Calculations on cobalt rhodium germanide (CoRhGe$_2$) in Pmc2$_1$ with r2SCAN with spin–orbit coupling yield an orbital moment of Rh for c-axis magnetisation of 0.015 Bohr magnetons, a μ$_{orb}$ of Co (spins ∥ b) of 0.055 Bohr magnetons and a μ$_{orb}$ of Rh (spins ∥ b) of 0.021 Bohr magnetons.